| Formula | Symmetry | Case | Theory | Density of states within about 0.2 eV of the Fermi level [states/eV per atom] | Spin polarisation near the Fermi level [%] | Largest spin moment on one atom [μB] |
|---|---|---|---|---|---|---|
| Mn2SSe2 | R-3m | sheet, 1 monolayer | DFT (LDA) | 0.826 | 30.05 | 3.045 |